First-principles data

crystal	case	functional	remark	C_Q(⁷¹Ga) [MHz]
low-density amorphous InGaZnO4 (5.24 g/cm³)	Ga atom (bonded to 4 O; 3.54 Å from the defect) at interstitial H (charge -1; as a hydroxyl; nearest metals In at 2.6 Å, Zn at 2.6 Å, Ga at 3.0 Å, Ga at 3.0 Å and Ga at 3.1 Å)	HSE06 on r2SCAN geometries	such values missed their lab check; a learned potential made the glass; metals trap two of the electrons, and in HSE06 such forms are almost never as stable as charge +1	-4.6